First-principles data

Within r²SCAN, Ag2In2GeO6 (C2/m) is found to have a ΔEf of -1.36 eV/atom.

Within GGA-PBEsol, a neutral vacant Zr site (site 2 of 2) in Zr3Pt4Sb4 (I-42m) (33-atom cell, from the pure elements) is found to have a ΔEf of 4.34 eV.